Simulation summary

Calculations on a Zn atom (bonded to 4 O; 2.52 Å from the defect) at interstitial H (charge -1; as a hydroxyl; nearest metals Zn at 2.5 Å, In at 2.6 Å, In at 2.6 Å, In at 3.0 Å and In at 3.3 Å) in amorphous In-Ga-Zn oxide (In:Ga:Zn = 10:1:1) with DFT-r2SCAN (remark: not checked against measurements; a learned potential made the glass; it may ionize in a larger cell; metals trap two of the electrons, and in HSE06 such forms are almost never as stable as charge +1; without the cell's charged background, about 0.2 eV higher per unit of positive charge; with the core hole its sign may differ) yield a Zn 1s binding energy shift in the initial-state approximation, relative to the Zn mean in the pristine film of -0.01 eV and a change in the atom's initial-state Zn 1s binding energy on introducing the defect of 0.27 eV. With DFT-r2SCAN, we obtain for a Zn atom (bonded to 4 O; 3.21 Å from the defect) at an O vacancy holding one H (charge +1; as H on metal; the missing O was bonded to 2 Ga and 1 Zn; nearest metals Ga at 1.7 Å, Ga at 1.9 Å, Zn at 2.0 Å, In at 3.2 Å and Zn at 3.4 Å) in a-InGaZnO (In:Ga:Zn = 1:1:2) (remark: not checked against measurements; a learned potential made the glass; without the cell's charged background, about 0.2 eV higher per unit of positive charge; with the core hole its sign may differ) a Zn 1s binding energy shift in the initial-state approximation, relative to the Zn mean in the pristine film of 0.17 eV and a change in the atom's initial-state Zn 1s binding energy on introducing the defect of 0.18 eV. With DFT-r2SCAN, we obtain for a Zn atom (bonded to 4 O; 2.73 Å from the defect) at interstitial H (charge -1; as H on metal; nearest metals In at 1.8 Å, Ga at 2.4 Å, Zn at 2.6 Å, Zn at 2.7 Å and Ga at 3.3 Å) in a-InGaZnO (In:Ga:Zn = 1:1:4) (remark: not checked against measurements; a learned potential made the glass; usually not the lowest form at this charge; without the cell's charged background, about 0.2 eV higher per unit of positive charge; with the core hole its sign may differ) a Zn 1s binding energy shift in the initial-state approximation, relative to the Zn mean in the pristine film of -0.08 eV and a change in the atom's initial-state Zn 1s binding energy on introducing the defect of -0.04 eV. With DFT-r2SCAN, we obtain for a Zn atom (bonded to 4 O; 2.46 Å from the defect) at interstitial H (charge -1; as a hydroxyl; nearest metals Ga at 2.4 Å, Zn at 2.5 Å, In at 2.5 Å, Zn at 3.0 Å and In at 3.0 Å) in reduced-density amorphous InGaZnO4 (ρ = 4.75 g cm⁻³) (remark: not checked against measurements; a learned potential made the glass; it may ionize in a larger cell; metals trap two of the electrons, and in HSE06 such forms are almost never as stable as charge +1; without the cell's charged background, about 0.2 eV higher per unit of positive charge; with the core hole its sign may differ) a Zn 1s binding energy shift in the initial-state approximation, relative to the Zn mean in the pristine film of 0.12 eV and a change in the atom's initial-state Zn 1s binding energy on introducing the defect of 0.32 eV. Calculations on a Zn atom (bonded to 5 O; 3.85 Å from the defect) at an O vacancy holding two H (charge +2; as one H on metal and a hydroxyl; the missing O was bonded to 1 Ga and 3 Zn; nearest metals Ga at 1.9 Å, Zn at 1.9 Å, Zn at 2.1 Å, Zn at 2.8 Å and Zn at 3.3 Å) in amorphous GaZnO_x (Ga/Zn = 1/2) with DFT-r2SCAN (remark: not checked against measurements; a learned potential made the glass; without the cell's charged background, about 0.2 eV higher per unit of positive charge; with the core hole its sign may differ) yield a Zn 1s binding energy shift in the initial-state approximation, relative to the Zn mean in the pristine film of -0.55 eV and a change in the atom's initial-state Zn 1s binding energy on introducing the defect of -0.03 eV. With DFT-r2SCAN, we obtain for a Zn atom (bonded to 5 O; 3.27 Å from the defect) at an O vacancy (charge 0; the missing O was bonded to 2 In and 2 Zn; nearest metals In at 1.7 Å, Zn at 2.3 Å, In at 2.5 Å, Zn at 2.6 Å and Zn at 3.1 Å) in amorphous In-Zn oxide (In:Zn = 1:3) (remark: not checked against measurements; a learned potential made the glass; it may ionize in a larger cell; includes a lasting rearrangement of the glass; with the core hole its sign may differ) a Zn 1s binding energy shift in the initial-state approximation, relative to the Zn mean in the pristine film of -0.59 eV and a change in the atom's initial-state Zn 1s binding energy on introducing the defect of -0.37 eV. Calculations on a Zn atom (bonded to 4 O; 2.97 Å from the defect) at interstitial H (charge -1; as a hydroxyl; nearest metals Ga at 2.3 Å, Zn at 2.5 Å, Zn at 2.8 Å, Zn at 2.9 Å and Zn at 3.0 Å) in amorphous Ga-Zn oxide (Ga:Zn = 1:1) with DFT-r2SCAN (remark: not checked against measurements; a learned potential made the glass; metals trap two of the electrons, and in HSE06 such forms are almost never as stable as charge +1; includes a lasting rearrangement of the glass; without the cell's charged background, about 0.2 eV higher per unit of positive charge; with the core hole its sign may differ) yield a Zn 1s binding energy shift in the initial-state approximation, relative to the Zn mean in the pristine film of -0.30 eV and a change in the atom's initial-state Zn 1s binding energy on introducing the defect of 0.23 eV. Calculations on a Zn atom (bonded to 4 O; 2.89 Å from the defect) at an O vacancy (charge 0; the missing O was bonded to 2 In and 2 Zn; nearest metals Zn at 1.7 Å, In at 1.8 Å, In at 2.1 Å, Zn at 2.9 Å and Zn at 3.5 Å) in amorphous In-Zn oxide (In:Zn = 1:2) with DFT-r2SCAN (remark: not checked against measurements; a learned potential made the glass; it may ionize in a larger cell; with the core hole its sign may differ) yield a Zn 1s binding energy shift in the initial-state approximation, relative to the Zn mean in the pristine film of 0.06 eV and a change in the atom's initial-state Zn 1s binding energy on introducing the defect of -0.11 eV.